DFT results

Q: What does r²SCAN give for β-MgMoO4 (C2/m, #12) (+1.5% strain applied along the [100] axis)?
A: The mean electron effective mass is 3.32 m_e.